{"formula": "the reaction Ru(CH2CHCH2)2(cod)* + O* → Ru(cyclo[CCH2CH2CHCHCH2CH2CH])(CH2CHCH2)2* + OH* on Ru(0001) precovered with 7.5 O per nm²", "case": "1.59 nm² cell, cod: 1,5-cyclooctadiene", "xc": "optB88-vdW//rev-vdW-DF2", "remark": "the same calculation in rev-vdW-DF2 missed its lab check on clean surfaces' barriers; the barrier may be too high, as the path starts above the reactants' lowest state; the clean surface's cell may differ in width", "change in apparent activation energy relative to the clean surface, both measured from the gas phase [eV]": 1.12}
{"formula": "reaction Rh(hfac)(CO)2* + O* → Rh(CF3C(O)CC(CF3)O)(CO)2* + OH* on Rh(211) precovered with 5.6 O per nm²", "case": "1.78 nm² cell, hfac: hexafluoroacetylacetonate", "xc": "RPBE//rev-vdW-DF2", "remark": "it binds differently on the clean surface; the clean surface's cell may differ in width", "change in apparent activation energy relative to the clean surface, both measured from the gas phase [eV]": 2.67}
{"formula": "reaction Ti(N(CH3)2)2Cl2* → Ti(N(CH3)2)Cl2* + N(CH3)2* on Al-terminated Al3Ti(110) precovered with 5.0 C2H5 per nm²", "case": "1.4 nm² cell", "xc": "optB88-vdW//rev-vdW-DF2", "remark": "the same calculation in rev-vdW-DF2 missed its lab check on clean surfaces' barriers; the barrier may be too high, as the path starts above the reactants' lowest state; the saddle has no imaginary mode on a rigid slab; the program warned about an electronic state; the layer rearranges into a higher form than its reference, and a lower one may exist; it binds differently on the clean surface", "change in apparent activation energy relative to the clean surface, both measured from the gas phase [eV]": 3.27}
{"formula": "the reaction CH3CH2OH* → CH3CH2O* + H* on Ir(111) precovered with 3.1 acac per nm²", "case": "1.61 nm² cell, acac: acetylacetonate", "xc": "optB88-vdW//rev-vdW-DF2", "remark": "the same calculation in rev-vdW-DF2 missed its lab check on clean surfaces' barriers; the layer has a lower arrangement that the search missed; the layer rearranges into a lower form than its reference; the search may have missed a lower arrangement of the layer; the clean surface's cell may differ in width", "change in apparent activation energy relative to the clean surface, both measured from the gas phase [eV]": 0.40}
{"formula": "reaction Ni(dmap)2* → Ni(CH3N(CH3)CH2C(CH3)O)(dmap)* + H* on Al/Ni-terminated NiAl(110) precovered with 7.3 CH3 per nm²", "case": "1.64 nm² cell, dmap: 1-dimethylamino-2-propoxide", "xc": "optB88-vdW//rev-vdW-DF2", "remark": "the same calculation in rev-vdW-DF2 missed its lab check on clean surfaces' barriers; it binds differently on the clean surface", "change in apparent activation energy relative to the clean surface, both measured from the gas phase [eV]": 1.39}
{"formula": "reaction of adsorbed H2O with adsorbed Cl to give adsorbed HCl and adsorbed OH on Mo(110) pre-covered with 8.9 Cl atoms per nm²", "case": "1.12 nm² cell", "xc": "optB88-vdW//rev-vdW-DF2", "remark": "the same calculation in rev-vdW-DF2 missed its lab check on clean surfaces' barriers; the layer rearranges into a higher form than its reference, and a lower one may exist; it binds differently on the clean surface; the clean surface's value is doubtful", "change in apparent activation energy relative to the clean surface, both measured from the gas phase [eV]": 1.34}
{"formula": "Ni(CO)4* → Ni(CO)3* + CO* on NiSi2(111) with Si termination and a N(CH3)2 precoverage of 2.6 per nm²", "case": "1.15 nm² cell", "xc": "RPBE//rev-vdW-DF2", "remark": "it binds differently on the clean surface", "change in apparent activation energy relative to the clean surface, both measured from the gas phase [eV]": 1.19}
{"formula": "splitting of surface-bound Si2H6 into surface-bound SiH3SiH2 and H on the Ni/Si-terminated (111) face of NiSi already carrying 6.9 adsorbed chlorine atoms per square nanometer", "case": "1.16 nm² cell", "xc": "RPBE//rev-vdW-DF2", "remark": "the surface itself rearranges; it binds differently on the clean surface; the clean surface's value is doubtful", "change in apparent activation energy relative to the clean surface, both measured from the gas phase [eV]": 0.60}
{"formula": "the reaction Ti(C6H6)2* → Ti(cyclo[CCHCHCHCHCH])(C6H6)* + H* on Si-terminated C54-TiSi2(111) precovered with 5.5 I per nm²", "case": "1.82 nm² cell", "xc": "r2SCAN+rVV10//rev-vdW-DF2", "remark": "the same calculation in rev-vdW-DF2 missed its lab check on clean surfaces' barriers; the barrier may be too low, as DFT didn't follow the whole path; it binds differently on the clean surface", "change in apparent activation energy relative to the clean surface, both measured from the gas phase [eV]": 0.03}
{"formula": "Al(CH3)2Cl* dissociation into Al(CH3)2* and Cl* on Al-terminated Al3Ta(110) with 5.7 preadsorbed I atoms per nm²", "case": "1.4 nm² cell", "xc": "r2SCAN+rVV10//rev-vdW-DF2", "remark": "the same calculation in rev-vdW-DF2 missed its lab check on clean surfaces' barriers; the layer rearranges into a higher form than its reference, and a lower one may exist; the clean surface was searched harder than the layer; it binds differently on the clean surface; the clean surface's value is doubtful", "change in apparent activation energy relative to the clean surface, both measured from the gas phase [eV]": 0.69}
{"formula": "the reaction Pt(CH3)3(Cp)* → Pt(CH3)3* + (Cp)* on Si-terminated PtSi(011) (axes b < a < c) precovered with 3.8 CH3 per nm²", "case": "1.58 nm² cell", "xc": "rev-vdW-DF2", "remark": "this method missed its lab check on clean surfaces' barriers; the barrier may be too high, as the path starts above the reactants' lowest state; the saddle has no imaginary mode on a rigid slab; the clean surface's value is doubtful; it binds differently on the clean surface; further bonds break past the saddle", "change in apparent activation energy relative to the clean surface, both measured from the gas phase [eV]": -0.36}